Calculated properties

As1 Sb1 Te3 (R3m, no. 160) was studied in rev-vdW-DF2, where its magnetic moment equals 0.00 μB/atom.

Within HSE06, Cd3 Mg1 Se4 (P-43m, no. 215) is found to have a magnetic moment of 0.00 μB/atom.

Within r2SCAN, As1 Nb5 Si2 (I4/mcm, no. 140) is found to have a magnetic moment of 0.00 μB/atom.

Within PBEsol, Ge2 Hf3 (P4/mbm, no. 127) is found to have a magnetic moment of 0.00 μB/atom.

Within r2SCAN+U, Ba8Mn8O23 (Amm2) is found to have a magnetic moment of 0.00 μB/atom.

Ba1 In2 O4 (P21/c, no. 14) was studied in r2SCAN, where its magnetic moment equals 0.00 μB/atom.

Within r2SCAN, Ir1 Ni1 Tb2 (P21/m, no. 11) (remark: 4f moments left out) is found to have a magnetic moment of 0.00 μB/atom.

Co2 Cu1 Sn1 (I4/mmm, no. 139) was studied in r2SCAN, where its magnetic moment equals 0.00 μB/atom.